Simulation summary

r2SCAN meta-GGA gives a Zn atom (bonded to 3 O; to 4 O without the defect; 2.11 Å from the defect) at an O vacancy (charge 0; the missing O was bonded to 1 In and 3 Zn; nearest metals Zn at 1.3 Å, Zn at 1.5 Å, Zn at 2.1 Å, In at 2.6 Å and In at 3.4 Å) in amorphous In-Zn oxide (In:Zn = 1:5) (remark: not checked against measurements; a learned potential made the glass; includes a lasting rearrangement of the glass; with the core hole its sign may differ) a Zn 1s binding energy shift in the initial-state approximation, relative to the Zn mean in the pristine film of 1.13 eV and a change in the atom's initial-state Zn 1s binding energy on introducing the defect of 0.89 eV.
r2SCAN meta-GGA predicts that a Zn atom (bonded to 4 O; to 5 O without the defect; 2.55 Å from the defect) at an O vacancy with one H 4.2 Å away (charge -1; as H on metal; the missing O was bonded to 2 In and 1 Zn; the metals nearest to the vacant site are In at 1.6 Å, In at 1.8 Å, Zn at 2.2 Å, Zn at 2.6 Å and In at 3.4 Å) in amorphous InGaZnO4 of low density (5.24 g/cm³) (remark: not checked against measurements; a learned potential made the glass; metals trap two of the electrons, and in HSE06 such forms are almost never as stable as charge +1; without the cell's charged background, about 0.2 eV higher per unit of positive charge; with the core hole its sign may differ) has a Zn 1s binding energy shift in the initial-state approximation, relative to the Zn mean in the pristine film of -0.14 eV and a change in the atom's initial-state Zn 1s binding energy on introducing the defect of 0.41 eV.